Compound & Space group & System & Theory & Quadrupole coupling eQVzz/h of ⁶⁹Ga [MHz] & Net spin on the atom (in its Voronoi cell) [electrons] \\
\hline
wurtzite GaN & P63mc & P on N's site, charge +1, spin 1/2, about C1 symmetry, nucleus: Ga with 3 N at 1.92 to 1.93 Å and 1 P at 2.23 Å, 2.23 Å from the atom with the most spin & PBEsol on HSE06 geometries & 7.63 & 0.004 \\